When monoclinic KF₂ (space group C2/m) is calculated with r²SCAN+rVV10 (remark: without LO-TO splitting), the highest zone-center phonon frequency is 474 cm-1. We ran G0W0 with spin-orbit coupling on KGaCr2O8 (space group C2/m) and found that its calculated band gap is 4.61 eV.